Calculated properties

* a-InGaZnO4 obtained at a quenching rate of 3 K ps⁻¹, In atom (neighbours O at 2.16, 2.16, 2.17, 2.22, 2.22 and 2.24 Å; nearest metal Ga at 3.05 Å; 5.52 Å from the defect) at an O vacancy holding one H (charge 0; as H on metal; the missing O was bonded to 2 In, 1 Ga and 1 Zn; nearest metals In at 1.6 Å, Ga at 2.3 Å, Zn at 2.3 Å, In at 2.4 Å and Ga at 3.4 Å): HSE06 on r2SCAN geometries (remark: a learned potential made the glass; it may ionize in a larger cell; this form is never the stable one in HSE06) s-orbital spin population in the atom's PAW sphere 0.003 electrons, p spin population ρp inside the atom's PAW sphere 0.000 electrons, d-projected spin population within the atomic PAW sphere 0.000 electrons